First-principles data

Y₂IrAu₃Al₄ [P4̄m2] by r2SCAN -> elastic modulus c11 163 GPa, elastic modulus c12 72.3 GPa, elastic modulus c13 107 GPa, elastic modulus c33 175 GPa, elastic modulus c44 55.3 GPa, elastic modulus c66 25.6 GPa